1. ScInS3 (P21/m), sheet, 2 layers: rVV10 hole conductivity effective mass (directional harmonic mean) 1.579 m_0
2. Ag4Cu5 (C2/m, no. 12): EAM (force field) cell volume per atom 14.6 A^3/atom
3. L12-ordered Fe3Pt, substitutional Na impurity at the Fe site (Na(Fe)), site fraction 1/24: DFT-HSE06 (remark: doubtful: the cells may differ in a second way, such as a distortion that only some of them made, so their differences needn't come from the stated change) N(E) within ~0.4 eV of E_F 0.351 states/eV per atom, degree of spin polarisation around E_F -51.16 %, net μ_spin per cell 74.74 Bohr magnetons, max. atomic spin moment m_s 3.460 Bohr magnetons
4. monoclinic wolframite scandium niobate, substitutional Au impurity at the Sc site (Au(Sc)), site fraction 1/4: r²SCAN+D3(BJ) calculated gap between the highest occupied and lowest unoccupied levels 0.552 eV
5. Ca2SnS2O2 (Pbam, no. 55): DFT (LDA) (remark: doubtful: it includes the strain energy of another functional's geometry) mixing enthalpy with respect to Pbam Ca2SnO4 and Pbam Ca2SnS4 207.3 meV per atom
6. niobium(V) oxide (C2/m, no. 12), substitutional Pt impurity at the Nb site (Pt(Nb)), site fraction 1/8: DFT-HSE06 calculated largest gap near E_F 2.140 eV, calculated gap between the highest occupied and lowest unoccupied levels 2.140 eV, net μ_spin per cell 1 Bohr magnetons, max. atomic spin moment m_s 0.479 Bohr magnetons; vs experiment: Nb2O5 (phase not stated): band gap 3.4 eV (n-type)
7. ZrCuSn (P-6m2, no. 187), substitutional As impurity at the Sn site (As(Sn)), site fraction 1/12: DFT-r2SCAN a-axis lattice constant 4.376 Å, c-axis lattice parameter 6.758 Å, average distance from the dopant site to its 3 nearest neighbors 2.501 Å, relative change in volume per atom -0.666 %
8. Pb3Sn2Se2Te3 (C2/m), (110) surface, 8.3 Å film: DFT-PBEsol CBM depth below vacuum 3.97 eV
9. Mg2Si (P4/nmm), neutral Si vacancy, 24-atom cell: vdW-DF (remark: doubtful) N(E) within ~0.4 eV of E_F 0.256 states/eV per atom
10. BaRuO4F (C2/m, no. 12): DFT-r2SCAN calculated largest gap near E_F 1.891 eV, calculated gap between the highest occupied and lowest unoccupied levels 0.000 eV
11. Sc2Ga3AlN6 (C2/m, no. 12), (100) face, 4.5 Å slab: DFT-r2SCAN CBM depth below vacuum 2.77 eV
12. ZrTi2MoGe2 (P4mm, no. 99): PET-MAD-S 1.6 (machine-learned potential) elastic modulus C44 59.97 GPa, Poisson's ratio (Voigt–Reuss–Hill average) 0.322, polycrystalline longitudinal elastic wave velocity v_l 5.452 km s⁻¹, shear sound speed (polycrystalline) 2.795 km s⁻¹, Debye temperature Θ_D from the average sound velocity 364.9 K
13. WMo (Fd-3m), (111) surface, 10.9 Å film: EAM (force field) surface energy per unit area 3.30 J m-2
14. WMn2Si (Fm-3m), (110) surface, 10.1 Å film: HISS calculated band gap E_g 0.00 eV
15. Sr8Ca (I4/mmm), (001) surface, 11.8 Å film: BLYP E_vac − E_F 0.64 eV
16. Mg2CdZn4O7 (R3m, no. 160): vdW-DF-cx calculated largest gap near E_F 0.576 eV, calculated gap between the highest occupied and lowest unoccupied levels 0.576 eV
17. Sb2SSe2 (R-3m, no. 166), sheet, number of layers: 1: PET-OMat-S+D3(BJ) (machine-learned potential) cleavage energy E_cl 0.33 J m-2
18. Sr2Rh4ZnSn3 (P-4m2, no. 115), neutral Sn monovacancy (V(Sn)) (4-fold site), 30-atom supercell: DFT-PBEsol N(E) within ~0.4 eV of E_F 0.521 states/eV per atom
19. B20 PtAl, substitutional Ir impurity at the Pt site (Ir(Pt)), site fraction 1/16: r²SCAN+SOC (remark: doubtful: it includes the strain energy of another functional's geometry) substitution energy E_sub 0.64 eV
20. Cd4Al3GaAs4S4 (R3m, no. 160): DFT-HSE06 mixing enthalpy with respect to R3m CdGaAsS and R3m CdAlAsS 0.522 meV per atom
21. HfTa2Nb2C5 (C2/m, no. 12): DFT-PBEsol minimum optical phonon frequency ω_min at the Γ point (imaginary modes negative) 140.8 cm^-1
22. γ2-Mn5Al8 (R3m, no. 160): DFT-HSE06 N(E) within ~0.4 eV of E_F 0.404 states/eV per atom, degree of spin polarisation around E_F -25.60 %, max. atomic spin moment m_s 3.975 Bohr magnetons
23. MgIn3Sn2 (Cmmm): DFT-HSE06 (remark: doubtful: it includes the strain energy of another functional's geometry) formation energy from the elements 0.02 eV per atom
24. AuSn2 (C2/c, no. 15): DFT-HSE06 calculated band gap E_g 0.00 eV; vs experiment: AuSn2 (Pbca): band gap 0 eV (a metal, no gap)
25. CsCuCdSe2 (C2/m, no. 12), neutral Cs monovacancy (V(Cs)), 30-atom supercell: DFT-r2SCAN mean outward displacement of first-shell atoms from the defect site -0.005 Å, max. displacement of host atoms 0.725 Å
26. LaCu2Al3 (P6/mmm, no. 191), neutral Al on the Cu site (Al(Cu)), 72-atom cell, μ_i = μ_i(pure element): DFT-PBEsol formation energy E_f 0.54 eV
27. Nb3Ru4Al (P4/mmm): PET-MAD-S 1.6 (machine-learned potential) formation energy from the elements -0.44 eV per atom
28. La2Ir4AlSn3 (P-4m2, no. 115), neutral Al on the Sn site (Al(Sn)) (4-fold site), 30-atom cell, μ_i = μ_i(pure element): r²SCAN+rVV10 (remark: doubtful: it includes the strain energy of another functional's geometry) formation energy E_f -0.54 eV
29. VNi2Al (P4/mmm, no. 123), (110) face, 3.7 Å slab: DFT-r2SCAN (remark: doubtful: the cells may be in different spin or electronic states, so their differences needn't come from the stated change) E_vac − E_F 4.53 eV
30. ScCr3W2 (Cm, no. 8): DFT-HSE06 cell volume per atom 14.2 A^3/atom
31. MgZnGa (P-6m2, no. 187): DFT-PBEsol N(E) within ~0.4 eV of E_F 0.284 states/eV per atom
32. Ti2NiAs (P21/m), (001) surface, 13.1 Å film: DFT-HSE06 calculated band gap E_g 0.00 eV